Formula  System  Functional  Remark  Result
oxygen vacancy (V_O) close to the interface between amorphous La2O3 and amorphous HfO2  1.2 Å into the amorphous La2O3 from interface 1, at a site bonded to 1 Hf + 3 La  TASK  one site in one model; the same calculation in HSE06 missed its lab check  transition level above valence band of amorphous La2O3 (+1/0) 3.40 eV
O-deficient site (V_O) with 2 F added, close to the a-La2O3/a-SiO2 interface  0.5 Å into the amorphous La2O3 from interface 1  r²SCAN  one site in one model; the glass itself may hold the carrier; the same calculation in HSE06 missed its lab check  transition level above valence band of amorphous La2O3 (0/-2) 2.91 eV